First-principles data

- Ag2BrClF [C2/m]: r²SCAN+rVV10 magnetization M 0.20 μB/atom